Calculations on a tetragonal SrCo4Ge6(001) slab [I-42m] (12.8-Å-thick slab) with DFT-HSE06 (remark: doubtful: it includes the strain energy of another functional's geometry) yield a γ_surf of 1.24 J/m2.